First-principles data

When the reaction CH3CH(CH3)OH* → CH3C(CH3)OH* + H* on Ru(0001) precovered with 1.9 (EtCp) per nm² (1.59 nm² cell) is calculated with r²SCAN+rVV10//rev-vdW-DF2 (remark: the same calculation in rev-vdW-DF2 missed its lab check on clean surfaces' barriers), the reaction barrier measured from the adsorbed reactant is 1.03 eV.

We ran rev-vdW-DF2 on the reaction Mo((CH3)3CN)2(N(CH3)2)2* → Mo((CH3)3CN)2(N(CH3)2)* + N(CH3)2* on Mo(110) precovered with 1.7 N(CH3)2 per nm² (supercell area of 1.75 nm²) (remark: this method missed its lab check on clean surfaces' barriers) and found that its reaction barrier measured from the adsorbed reactant is 0.26 eV, its apparent activation barrier, referenced to the gas-phase reactant is -3.81 eV and its transition-state destabilisation relative to the clean surface, both energies referenced to the gas (positive = less stable) is 0.15 eV.